DFT results

We ran ωB97M-V/SMD//B3LYP-D4 with no outer waters on the [Hf(C7H4O3)(OH)2(H2O)3] species in an aqueous medium (distorted capped trigonal prismatic, singlet, ligand bound by 1 carboxyl O and 1 phenolic O; ligand, in any protonation state: salicylate) and found that its E(HOMO) is -8.340 eV, its lowest virtual orbital energy εL (possibly a diffuse state) is 0.581 eV, its implicit solvation energy is -248.3 kJ/mol and its dipole magnitude is 23.08 D.